Sn5GeSe6 (space group C2/m), neutral Sn-on-Se antisite (site 1 of 2), 36-atom cell by DFT-LDA (remark: doubtful) => net spin magnetic moment per cell 0.000 μ_B
La2W2O9 (space group P-1), Se substituting for W (5-fold site), 1 in 4 by GAM (remark: doubtful: it includes the strain energy of another functional's geometry) => substitution energy E_sub 5.2 eV
Nb2SC MAX phase (space group P63/mmc), (11-20) surface, 8.2 Å film by DFT (PBEsol) => work function 4.1 eV
MgNiSn2 (space group Cmmm), (100) surface, 9.2 Å film by HSE12s => theoretical band-gap energy 0.0 eV
triclinic InCdRbI5Br (space group P1, no. 1) by MACE-MPA-0+D3(BJ) (machine-learned potential) (remark: doubtful: it relaxed to a cell whose proportions differ from the given one's by over 8%) => GH 4.48 GPa, Young's modulus (Voigt–Reuss–Hill average) 12.03 GPa, highest zone-center phonon frequency of the computed cell 161.2 cm⁻¹, ΔH_mix relative to RbCdInBr6 (P312) and RbCdInI6 (P312) -6.036 meV per atom, Voigt-Reuss-Hill Poisson ratio ν_VRH 0.343, vL (polycrystal) 1.999 km/s
monoclinic Zr3Cr2N5 (zirconium chromium nitride) (space group C2/m, no. 12), (100) face, 13.1 Å thin film by HSE12s (remark: doubtful: it includes the strain energy of another functional's geometry) => specific surface energy 1.8 J/m²
orthorhombic Sc2Se2Te (space group Immm, no. 71), Bi_{Te} defect, 1 out of 9 by MS-PBEl (remark: doubtful: it includes the strain energy of another functional's geometry) => substitution energy E_sub 2.1 eV
orthorhombic ordered Cd0.125Zn0.875O (space group Pmm2, no. 25), V_{Zn}⁰ defect (site 4 of 4), 32-atom simulation cell by r2SCAN meta-GGA (remark: doubtful: the moment doesn't fit the electron count, so bands are partly filled on this k-mesh) => theoretical largest spacing between adjacent energy levels near the Fermi level 0.723 eV, theoretical energy gap between occupied and unoccupied states 0.000 eV
orthorhombic MgCuHfO4 (magnesium copper hafnium oxide) (space group Imma, no. 74) by r2SCAN meta-GGA => formation energy -2.6 eV per atom
orthorhombic ordered Ba0.5Sr0.5InP (space group Imma, no. 74) by optB86b-vdW (remark: doubtful: it includes the strain energy of another functional's geometry) => formation energy -0.7 eV per atom
trigonal Zr6CN2 (space group P-31m, no. 162), (10-10) face, 14.7 Å thin film by HSE06 hybrid DFT => work function 3.0 eV
monoclinic ordered Ga0.875Al0.125As0.25Sb0.75 (space group Cm, no. 8), O_{i}⁰ defect, 32-atom cell, chemical potentials of the pure elements by MS-PBEl (remark: doubtful: it includes the strain energy of another functional's geometry) => formation energy E_f -1.8 eV